| Crystal | Space group | Theory | Enthalpy of formation [eV/atom] |
|---|---|---|---|
| hexagonal LuNbN2 | P6_3/mmc, no. 194 | DFT-PBE | -1.49 |
| UCu4Au | F-43m | DFT-r2SCAN | -0.14 |